Simulation summary

Task: estimate the HSEsol result for In3GaSb4 in I-42m (-2% uniaxial strain along [110]).
Answer: calculated direct gap Eg,dir 0.172 eV

Q: What does DFT-PBEsol give for HgMg2Se4Zn in R3m (lattice fixed to that of Mg2HgZnS4)?
A: The avg. NN distance rNN is 2.417 Å and the ⟨d⟩ from the Se site to its 4 NNs is 2.444 Å.